Calculated properties

## NaLi2CrF6 (R3, rhombohedral)
r2SCAN+U shifted to the HSE06 gap results
n∞: 1.44
ε_inf: 2.08
n at 589 nm: 1.45
optical anisotropy Δn in the long-wavelength limit: 0.002
Δn at 589 nm: 0.002
Abbe value: 78

## CrTcO4Cl (P-1, triclinic)
r2SCAN+U shifted to the HSE06 gap results
n∞: 2.39
ε_inf: 5.73
n at 589 nm: 2.95
optical anisotropy Δn in the long-wavelength limit: 0.190
Δn at 589 nm: 0.852
photon energy hν at the 1 per micron onset of direct absorption: 1.89 eV